Simulation summary

At the MACE-MPA-0+D3(BJ) (machine-learned potential) level, Sr3NBi (P63/mmc) shows a formation energy of -1.0 eV per atom. At the PBEsol level, stannite ZnCu$_{2}$GeTe$_{4}$ shows a formation energy of -0.1 eV per atom.